First-principles data

V₄AgAuS₈ (space group Cm, no. 8), under 1.5 GPa by DFT-r2SCAN -> density of states within about 0.4 eV of the Fermi level 0.569 states/eV per atom
UPtIn (space group P6̄2m, no. 189) by DFT-HSE06 -> density of states within about 0.2 eV of the Fermi level 0.335 states/eV per atom, spin polarisation near the Fermi level 9.77 %, largest spin moment on one atom 2.003 μB
TaMo₂WTe₈ (space group Imm2, no. 44) by r2SCAN+rVV10 (remark: doubtful: it includes the strain energy of another functional's geometry) -> formation energy -0.24 eV per atom
Rb₂FeF₅ (space group P4/mmm, no. 123), +3% strain along [001], no Poisson relaxation by LDA+U -> magnetic moment 0.00 μB per atom
beta-silver aluminum oxide, -0.5% (001) biaxial strain by DFT-r2SCAN -> longest distance from O to its first shell of neighbours 1.761 Å, strain normal to the (001) plane 0.512 %
LuAgP2 (space group P4/nmm) by DFT-r2SCAN -> density of states within about 0.2 eV of the Fermi level 0.244 states/eV per atom
Al₃GaO₄ (space group C2, no. 5), +2% biaxial (001) strain at constant perpendicular cell length by DFT (LDA) -> hole mass (harmonic mean over directions) 1.287 m_e
WFeIr₂ (space group P4/mmm, no. 123), constrained to the NbFeIr₂ lattice by DFT-PBEsol -> transverse speed of sound in a polycrystal 3.254 km/s, elastic Debye temperature 447.2 K
PdAgBr6 (space group C2/m) by mBEEF -> density of states within about 0.2 eV of the Fermi level 0.350 states/eV per atom
FePdAs (space group P4/nmm, no. 129) by PET-OMat-S (machine-learned potential) -> elastic constant C44 3.43 GPa, Poisson's ratio (Hill average) 0.442, longitudinal speed of sound in a polycrystal 4.356 km/s, transverse speed of sound in a polycrystal 1.405 km/s, elastic Debye temperature 196.5 K
LaAu₄Pb₃ (space group P4/mmm, no. 123) by DFT-PBEsol (remark: without LO-TO splitting) -> highest zone-center phonon 164 cm⁻¹
C₈H₁₈N₂Te₄ (space group C2/m, no. 12), +0.75% (100) biaxial strain by r2SCAN+D3(BJ) -> electron effective mass 1.28 electron masses